At the r2SCAN molecular dynamics level, one impact of a neutral 50 eV Ar atom on clean Si(100)-p(2×2) (buckled dimers) + 13.5 F/nm² (incident at 75° from the normal, on a line that passes 1.42 Å from F 0.9 Å above the top and 1.69 Å from F 0.3 Å above the top, slab at 0 K, at the moment of the greatest force on the projectile) (remark: one trajectory, not a mean) shows a force F exerted on the projectile of 14.2 eV/Å, a projectile distance to the closest fluorine atom of 1.79 Å, a projectile depth coordinate measured from the host's highest atom (positive into the solid) of -2.45 Å and a projectile KE of 44.69 eV.